{"formula": "tetragonal Ti3Mn2Pd", "sg": "P4/mmm, No. 123", "case": "cell parameters taken from Hf3Mn2Pd", "xc": "AM05", "remark": "doubtful: the average over energy may be far from the value at the Fermi level itself, and can even change the other way", "density of states within about 0.2 eV of the Fermi level [states/eV per atom]": 0.621}
{"formula": "monoclinic Zr2OsSi2", "sg": "C2/m, No. 12", "case": "cell parameters taken from Zr2FeSi2", "xc": "DFT (PBEsol)", "density of states within about 0.2 eV of the Fermi level [states/eV per atom]": 0.449, "shear modulus (Hill average) [GPa]": 114.5, "Young's modulus (Hill average) [GPa]": 295.4, "Poisson's ratio (Hill average)": 0.290, "longitudinal speed of sound in a polycrystal [km/s]": 6.529, "transverse speed of sound in a polycrystal [km/s]": 3.553}
{"formula": "rhombohedral GaCoF6", "sg": "R-3, No. 148", "case": "ε = +1.5% along [0001], all other strain components zero", "xc": "DFT (r2SCAN)", "remark": "doubtful: the run may have ended in a false, metastable or unconverged electronic or spin state", "density of states within about 0.2 eV of the Fermi level [states/eV per atom]": 0.649}
{"formula": "tetragonal Co2NiSn", "sg": "P4/mmm, No. 123", "xc": "DFT-LDA", "density of states within about 0.2 eV of the Fermi level [states/eV per atom]": 1.373, "mean Fermi velocity [10⁵ m/s]": 1.516, "spin polarisation near the Fermi level [%]": -63.02, "largest spin moment on one atom [μB]": 0.882}